| Formula | Symmetry | Functional | Remark | Energy relative to the composition-weighted average of MgGa2Te4 and MgGa2Se4 in their I-4 forms [meV per atom] |
|---|---|---|---|---|
| Ga2MgTe3Se | No. 1 | HSE06 | doubtful: it includes the strain energy of another functional's geometry | 8.580 |